According to r²SCAN, interstitial H in a non-crystalline In-Ga-Mg mixed oxide (In:Ga:Mg = 1:1:1 by moles of metal) (mean over O sites bonded to 3 In) (remark: a learned potential made the glass; not checked against measurements) has an energy relative to the average O site (charge +1) of -0.34 eV.